{"compound": "unsupported 6-cation-layer ZrO2 (010) slab cleaved from the centrosymmetric orthorhombic Pbcn phase", "system": "Miller indices referred to a 5.0 × 5.6 × 5.2 Å cell, 1 H2O adsorbed per 26 Å² surface cell on each side", "method": "one-shot HSE06 on r2SCAN+rVV10 orbitals and geometries", "remark": "not checked against measurements; the Pbcn crystal isn't quite a minimum; it may have no barrier to the lower form; only metastable", "E − E_ref (ref.: bulk monoclinic P21/c with isolated H2O at 0 K) [meV per cation]": 247.3}